{"compound": "TaOI₂", "space_group": "C2/m, #12", "method": "r²SCAN+rVV10", "barrier to sliding [meV/Å²]": 4.35, "barrier to sliding, at the harder gap if there are two [meV/Å²]": 4.35}
{"compound": "SrTl₂Se₂", "space_group": "R-3m, #166", "method": "r²SCAN+rVV10", "barrier to sliding [meV/Å²]": 5.73, "barrier to sliding, at the harder gap if there are two [meV/Å²]": 5.73}
{"compound": "Tl₂NaF₃", "space_group": "I4/mmm, #139", "method": "r²SCAN+rVV10", "barrier to sliding [meV/Å²]": 4.70, "barrier to sliding, at the harder gap if there are two [meV/Å²]": 4.70}
{"compound": "CaF", "space_group": "P4/nmm, #129", "method": "vdW-DF3-opt2", "barrier to sliding [meV/Å²]": 12.72, "barrier to sliding, at the harder gap if there are two [meV/Å²]": 12.72}
{"compound": "Ga2AsSeBr", "space_group": "Pmn21", "method": "rev-vdW-DF2", "barrier to sliding [meV/Å²]": 1.68, "barrier to sliding, at the harder gap if there are two [meV/Å²]": 1.68}
{"compound": "ScTeI", "space_group": "Pmmn, #59", "method": "vdW-DF3-opt2", "barrier to sliding [meV/Å²]": 5.56, "barrier to sliding, at the harder gap if there are two [meV/Å²]": 5.56}